Computed values

According to r2SCAN+rVV10, Cs$_{2}$ThCl$_{6}$ (space group No. 164) has a mean on site force constant (Cs) of 21 N/m, a mean on site force constant (Th) of 252 N/m and a mean on site force constant (Cl) of 58 N/m.